Task: estimate the r2SCAN+rVV10 result for a Cl atom (bonded to Al, and to Al of the surface) of intact adsorbed AlMe2Cl on Al2O3 (amorphous, 7.2 surface F per nm²) (surface coverage 0.90 nm⁻²) (remark: one small patch, and a learned potential made the glass; the surface is metastable, as it has a lower form; a bond of the surface opens).
Answer: d_Cl-Al 2.34 Å, Cl(adsorbate)-Al(surface) bond distance 2.30 Å and perpendicular height above the outermost heavy atom of the adsorbate-free substrate 0.6 Å

Q: What does non-spin-polarized r2SCAN+rVV10//rev-vdW-DF2 give for the reaction BO* → B* + O* on Mo(321) (remark: the same calculation in rev-vdW-DF2 missed its lab check; these minima needn't be the lowest)?
A: The activation barrier of the forward step, referenced to the local minimum just before the saddle point is 0.892 eV and the E_TS − E(local minimum just after the TS) is 0.451 eV.

Task: estimate the r²SCAN result for Ge (Fd-3m) with As on 1.85% of the Ge sites (8.1×10²⁰ cm⁻³) (periodic array of neutral dopants, at the undoped r2SCAN lattice, no spin-orbit coupling, conduction band edge taken at L) (remark: not checked against measurements).
Answer: rms electron–defect scattering matrix element of the dopant multiplied by supercell volume Ω, for q = 0.64 Å⁻¹ at 0.25 eV from the conduction band edge 64 eV Å³

Task: estimate the r2SCAN+rVV10 result for an Au(100) substrate with a pseudomorphic Mo coating (3 ML).
Answer: work function, φ 4.22 eV, minimum interatomic distance between the first monolayer and substrate Au 2.86 Å, q_Bader per atom (first layer) 0.41 e, absolute Hirshfeld spin moment per atom of the top layer 0.00 Bohr magnetons and d-band center of the topmost atomic layer (E_F = 0) -0.02 eV

Q: What does HSE06 on r2SCAN geometries give for a Zn atom (with a share of the trapped electrons; neighbours O at 1.98, 1.99 and 2.05 Å; nearest metal Ga at 2.51 Å; 1.45 Å from the defect) at an O vacancy (charge 0; the missing O was bonded to 2 Ga and 1 Zn; nearest metals Ga at 1.4 Å, Zn at 1.4 Å, Ga at 2.1 Å, Zn at 3.5 Å and Zn at 3.6 Å) in InGaZnO4 (amorphous, quench rate = 3 K/ps) (remark: such values missed their lab check; a learned potential made the glass)?
A: The QCC C_Q for Zn-67 is -13.2 MHz and the EFG asymmetry parameter η is 0.54.

Q: What does r²SCAN give for the vacancy–H complex (Vac_{Si}–H_{i}) in low quartz (silicon(IV) oxide) (charge +1, C1 symmetry, local vibrational mode: the 2nd highest of 3 found about its light atoms, mainly a stretch of O-O) (remark: further local modes may be missing; may depend on the cell's size and k-points)?
A: The fraction of the mode's kinetic energy localized on the defect's O atom is 0.50, the fraction of the mode's kinetic energy on one O atom 1.21 Å from the defect O atom is 0.50 and the tilt of the defect O atom's oscillation direction away from the c-axis is 59 °.

Task: estimate the RPBE result for a lone Rh adatom on an Mg-doped Rh(111) surface (1/4 of top-layer sites substituted) (remark: the same calculation in r2SCAN+rVV10 missed its lab check on metal adatoms; the added element's arrangement is assumed).
Answer: E_b of the adatom relative to the free atom (negative = bound) -4.071 eV

Q: What does RPBE-D3//r2SCAN+rVV10 give for TiCl4 adsorbed on hydroxylated monoclinic HfO2(001), with 7.6 bridging OH per nm² (coverage 0.95 per nm², intact) (remark: not checked against measurements)?
A: The adsorption energy, negative when adsorption is favourable is -1.48 eV.

Task: estimate the RPBE//r2SCAN+rVV10 result for the etch step (*Si)2SiBr2 + HBr(g) → (*Si)SiBr3 + *SiH (HBr breaking the Si-Si back bond; once the site has reacted with 1 Br2) on (2×1) Si(100) with Br on every dimer atom, one each (lateral cell area of 1.18 nm²) (remark: not checked against measurements; includes the strain of a crowded layer; one ligand starts as a bridge to another atom).
Answer: energy of adsorption before the reaction step (negative if bound) 0.03 eV

Q: What does harmonic transition-state theory on RPBE//rev-vdW-DF2 give for CH3C(N)NCH2O* → CH3C(N)NCHO* + H* on Cu(111)?
A: The log10(k_f/s⁻¹) at 200 °C is 6.3, the log10(k_f/s⁻¹) at 300 °C is 7.5, the log10(k_f/s⁻¹) at 400 °C is 8.3 and the log10 of the reverse rate coefficient in s⁻¹ per surface site at 300 °C, for unit coverages of the reacting species is 1.2.

Task: estimate the rev-vdW-DF2 result for the band of the bend of NH bonded to two Si (the 2nd highest in wavenumber of 3 such; one mode per cell) at the reacting site after the step N-H* + SiMe2(NMe2)2 → N-SiMe2(NMe2)* + HNMe2 on β-phase Si3N4 (0001) surface with areal densities of 6.0 NH2/nm² and 6.0 NH/nm² (lateral cell size 1.5 nm²) (remark: such values missed their lab check in r2SCAN+rVV10; the product may have lower forms).
Answer: ν̃_harm 1189 cm⁻¹

Task: estimate the CCSD(T)//ωB97X-D3(BJ) result for the gas-phase dissociation PtMe3 → PtMe2 + CH3 (remark: not checked against measurements).
Answer: bond strength (BDE, 0 K) 1.19 eV

Task: estimate the transition-state theory on ωB97M-V//r2SCAN+rVV10 result for the reaction NH2* + AcOH → OAc* + NH3 (AcOH = acetic acid) on AlN(0001) with 0.75 ML NH2 + 0.25 ML NH3 on the surface Al atoms (in-plane cell area 1.00 nm², pressure of the gas 10 Pa) (remark: r2SCAN+rVV10 missed its lab check on sticking probabilities; a lower path may exist; the polar slab has an unscreened field; with estimated vibrations).
Answer: log10 of the rate constant from the adsorbed state in s⁻¹ at 250 °C -14.6

Task: estimate the r2SCAN+rVV10//rev-vdW-DF2 result for dissociation of adsorbed cyclo[C(CH2CH3)CH2CH2CH2CH2CH] into cyclo[C(CH2CH3)CH2CH2CH2CHCH]* and H* on Ru(10-15) (remark: the same calculation in rev-vdW-DF2 missed its lab check).
Answer: intrinsic activation energy of the surface step, from the adsorbed reactant 0.06 eV and transition-state energy relative to the gas-phase reactant -2.50 eV

Q: What does r²SCAN give for a Ga atom (bonded to 4 O; to 5 O without the defect; 2.27 Å from the defect) at an O vacancy (charge +2; the missing O was bonded to 2 In, 1 Ga and 1 Zn; nearest metals In at 2.0 Å, Zn at 2.2 Å, Ga at 2.3 Å, In at 2.7 Å and Zn at 3.3 Å) in amorphous In-Ga-Zn oxide (In:Ga:Zn = 1:3:6) (remark: such values missed their lab check; a learned potential made the glass; includes a lasting rearrangement of the glass)?
A: The ⁷¹Ga C_Q is 24.0 MHz and the EFG asymmetry parameter η is 0.56.

Q: What does r2SCAN+rVV10//rev-vdW-DF2 give for SiF2CH3 adsorbed on the Si-terminated TaSi2(10-12) surface (remark: the same calculation in rev-vdW-DF2 missed its lab check)?
A: The formation energy (gas-phase reference states: CH4, SiH4, HF, H2) is -3.16 eV.